Simulation summary

When oxygen-vacancy–fluorine complex near the interface of an amorphous SiO<sub>2</sub> film on amorphous InGaZnO<sub>4</sub> (1.2 Å into the amorphous InGaZnO4 from interface 2) is calculated with r2SCAN meta-GGA (remark: one site in one model; not checked against measurements), the binding energy (positive if bound) relative to interstitial F 5.1 Å into the amorphous InGaZnO4 (Fermi level at the CBM of amorphous InGaZnO4) is 1.88 eV.